Computed values

normal-density amorphous SiO₂ generated by bond switching, one CO2 molecule, min.-energy site, 1 cell, d(center–nearest atom) = 2.85 Å in pristine glass, min. contact d(C···O) = 2.87 Å by PBE0-D3(BJ) on r2SCAN+rVV10 geometries (remark: not checked against measurements; the glass is a bond-switching model) → insertion energy (from the gas phase, negative when bound) -0.41 eV